- cubic Na₂MoO₄: HSE06 aa component of the lattice thermal conductivity tensor at room temperature (phonon Boltzmann equation, DFT-HSE06) 1.99 W/mK, b-axis lattice thermal conductivity at room temperature (HSE06, phonon BTE) 1.99 W/mK, BTE-predicted c-direction phonon thermal conductivity κ_ph at room temperature in HSE06 1.99 W/mK, MFP below which phonons contribute 50% of κ_lat at room temperature (HSE06, BTE) 8.1 nm, average isotopically pure lattice thermal conductivity at room temperature (BTE, HSE06) 2.05 W/mK, four-phonon scattering rate normalized to the total rate for heat-carrying phonons at room temperature (BTE at the HSE06 level) 16.1 %
- In1 S3 Sc1 (Cmc2₁, No. 36): HSE06+D3 aa component of the lattice thermal conductivity tensor at room temperature (phonon Boltzmann equation, DFT-HSE06) 8.68 W/mK, b-axis lattice thermal conductivity at room temperature (HSE06, phonon BTE) 1.70 W/mK, BTE-predicted c-direction phonon thermal conductivity κ_ph at room temperature in HSE06 6.25 W/mK, four-phonon scattering rate normalized to the total rate for heat-carrying phonons at room temperature (BTE at the HSE06 level) 11.1 %, κ_L along the highest-κ_L direction (BTE, HSE06, 300 K) 8.68 W/mK, MFP below which phonons contribute 50% of κ_lat at room temperature (HSE06, BTE) 62.8 nm
- ordered Ga₀.₅Al₀.₅N (P3m1, No. 156): HSE06 aa component of the lattice thermal conductivity tensor at room temperature (phonon Boltzmann equation, DFT-HSE06) 215.16 W/mK, b-axis lattice thermal conductivity at room temperature (HSE06, phonon BTE) 215.16 W/mK, BTE-predicted c-direction phonon thermal conductivity κ_ph at room temperature in HSE06 138.58 W/mK, MFP below which phonons contribute 50% of κ_lat at room temperature (HSE06, BTE) 536.5 nm, average isotopically pure lattice thermal conductivity at room temperature (BTE, HSE06) 203.19 W/mK, four-phonon scattering rate normalized to the total rate for heat-carrying phonons at room temperature (BTE at the HSE06 level) 2.6 %
- Al1 Na3 P2 (Ibam, No. 72): HSE06 aa component of the lattice thermal conductivity tensor at room temperature (phonon Boltzmann equation, DFT-HSE06) 1.11 W/mK, b-axis lattice thermal conductivity at room temperature (HSE06, phonon BTE) 1.22 W/mK, BTE-predicted c-direction phonon thermal conductivity κ_ph at room temperature in HSE06 1.76 W/mK, MFP below which phonons contribute 50% of κ_lat at room temperature (HSE06, BTE) 2.6 nm, average isotopically pure lattice thermal conductivity at room temperature (BTE, HSE06) 1.37 W/mK, four-phonon scattering rate normalized to the total rate for heat-carrying phonons at room temperature (BTE at the HSE06 level) 19.8 %